DFT results

formula  symmetry  system  theory  remark  result
CoSe (cobalt(II) selenide)  P-3m1, #164  antimony dopant on a cobalt site, substitution level 1/18  r²SCAN  doubtful: it includes the strain energy of another functional's geometry  substitution energy -0.76 eV
Zn6SSe5  Cm, #8  -  PET-OMAD-S (machine-learned potential)  without LO-TO splitting  ω_max(Γ) 295 cm⁻¹
Ti3CN2  I4/mmm  (001) surface, 12.7 Å film  WC  doubtful: it includes the strain energy of another functional's geometry  surface energy σ 1.34 J m-2
WMoS3Se  P3m1  -  LDA  -  calculated max. energy gap near E_F 0.703 eV; calculated highest occupied to lowest unoccupied eigenvalue gap 0.703 eV